RbLiPaBr6 (P-31c) / HSE / theoretical energy gap: 3.4 eV